{"compound": "cubic perovskite CsCaCl3", "space_group": "Pm-3m", "method": "HSE", "theoretical minimum direct energy gap [eV]": 7.07}
{"compound": "Pb7O(BO3)(CO3)3(OH)3", "space_group": "P6_3mc", "method": "HSE", "theoretical minimum direct energy gap [eV]": 4.60}
{"compound": "Na2ZnGeSe4", "space_group": "I-4", "method": "HSE", "theoretical minimum direct energy gap [eV]": 2.65}
{"compound": "Na2Ti3O7", "space_group": "P21/m", "method": "HSE", "theoretical minimum direct energy gap [eV]": 4.86, "expt.": "optical gap = 3.7 eV (pristine, undoped, UV-vis diffuse reflectance)"}
{"compound": "BiTeI", "space_group": "P3m1", "method": "rev-vdW-DF2", "theoretical minimum direct energy gap [eV]": 1.14, "expt.": "BiTeI (P-3m1): band gap = 0.38 eV"}
{"compound": "LaCu3Se3", "space_group": "P-31m", "method": "HSE", "theoretical minimum direct energy gap [eV]": 2.13, "crystal density [g/cm3]": 6.24, "ΔE vs. competing phases [meV per atom]": -8}
{"compound": "CrSbO4", "space_group": "Cmmm", "method": "r²SCAN+U", "theoretical minimum direct energy gap [eV]": 1.71}
{"compound": "BaHBr", "space_group": "P4/nmm", "method": "HSE", "theoretical minimum direct energy gap [eV]": 4.18}